Simulation summary

compound & case & method & remark & result \\
\hline
a shorted capacitor of polar (Pca21) Hf0.5Zr0.5O2 (001) between O-ended IrO2(100) electrodes & 8 cation planes thick, ordered alloy, rutile IrO2 strained to fit the film, abrupt single-domain model, polarization counted from cubic fluorite, with 1 O added for each outermost cation at its top interface, at the top electrode & PBEsol with a finer k-mesh on r2SCAN+rVV10 geometries & the same calculation in r2SCAN+rVV10 missed its lab check; carriers spilled into the film in r2SCAN+rVV10, so barriers and fields reflect a pinned band edge, not the interface; includes any change in the interface's bonding & change in the electron barrier on polarization switching (pointing away from the electrode minus toward it) -1.16 eV \\
protonolysis reaction W(NH₂)Cl₄(g) + NH₃(g) → W(NH₂)₂Cl₃(g) + HCl(g) & - & ωB97X-D3(BJ) & - & H-Cl distance (new bond in the second product) 1.28 Å; H-Cl Mayer bond order (new bond in the second product) 0.99 \\